DFT results

Calculations on HfCl4 adsorbed on a full inhibitor layer of 3-hexyne (bound by hexyne → C6H9* + ½ H2; 3.4 per nm²), less one molecule per cell, on bare W(110) slab (simulation cell cross-section 1.48 nm²) with rev-vdW-DF2//r²SCAN+rVV10 (remark: not checked against measurements) yield a molecular adsorption energy (negative if bound) of -0.53 eV.
Calculations on rhodium silicide (Pnma) with r²SCAN (remark: not checked against measurements) yield an electron-phonon coupling constant λ of 0.324, a transport electron-phonon coupling constant λ_tr (along a) of 0.369, a transport electron-phonon coupling constant λ_tr (along b) of 0.308, a transport electron-phonon coupling constant λ_tr (along c) of 0.355 and a logarithmic average phonon energy ω_log of 14.9 meV.
With r²SCAN, we obtain for interstitial O near the a-Al2O3/a-InGaZnO4 interface (2.3 Å into the amorphous Al2O3 from interface 1, bonded to 1 Al + 1 In + 1 O at charge +1, bonded to 2 Al + 1 In at charge -2) (remark: one site in one model; the glass itself may hold the carrier; includes a wider rearrangement of the stack; not converged with the cell's size; the same calculation in HSE06 missed its lab check) a transition level above valence band of amorphous InGaZnO4 (0/-2) of 0.72 eV.
Calculations on Ir(111) slab with a NO adsorbate layer (cell cross-section 1.03 nm^2) with r²SCAN+rVV10//rev-vdW-DF2 yield a mean adsorption energy per adsorbate (negative if bound) (1.0 per nm²) of -2.26 eV, a mean adsorption energy per adsorbate (negative if bound) (3.9 per nm²) of -2.19 eV, a mean adsorption energy per adsorbate (negative if bound) (5.8 per nm²) of -2.16 eV, a mean adsorption energy per adsorbate (negative if bound) (7.8 per nm²) of -2.14 eV, a mean adsorption energy per adsorbate (negative if bound) (9.7 per nm²) of -2.13 eV and a mean adsorption energy per adsorbate (negative if bound) (11.6 per nm²) of -2.10 eV.
Calculations on the initial uptake of HfCl4 after the inhibitor butanethiol (100 Pa; a full layer wherever it stays) on bare TiN(100) surface versus an amorphous SiO2 surface with 4.1 OH per nm² (precursor partial pressure 10 Pa) with transition-state theory on optB88-vdW//r²SCAN+rVV10 (no better than guessing on published processes) (remark: r2SCAN+rVV10 missed its lab check on sticking probabilities; first steps on ideal surfaces, not a film's selectivity; one patch of a glass that a learned potential made; the slab has a lower form; this approach missed its lab check on selectivity; uptake on TiN(100) is rough) yield a log10 of the uptake rate on TiN(100) over that on SiO2 (150 °C) of -32.4, a log10 of the uptake rate on TiN(100) over that on SiO2 (250 °C) of -27.2 and a log10 of the uptake rate on TiN(100) over that on SiO2 (350 °C) of -23.8.
Calculations on the surface reaction CH2NCHC(CH2)O_ads → CH2C(O)CHNCH_ads + H_ads on single-crystal Cu(111) with optB88-vdW//rev-vdW-DF2 (remark: the same calculation in rev-vdW-DF2 missed its lab check) yield an activation barrier from the adsorbed reactant of 1.38 eV.
With RPBE, we obtain for a 2-atom Ti cluster on bare θ-TaN(0001), ending in Ta (lowest form found, unreacted with the surface) (remark: the same calculation in r2SCAN+rVV10 missed its lab check) a binding energy per atom against isolated adatoms (positive if bound) of -0.07 eV, an energy to detach one atom as an isolated adatom of -0.15 eV, an energy per atom relative to the bulk metal of 0.03 eV and a binding energy per atom against free atoms (positive if bound) of 4.79 eV.
With ωB97M-V/SMD//B3LYP-D4 with 12 explicit outer waters, we obtain for [TiCl2(H2O)4]2+ (solvent: water) (octahedral structure, 2S + 1 = 1) a total intrinsic atomic orbital charge on the outer waters of 0.83 e.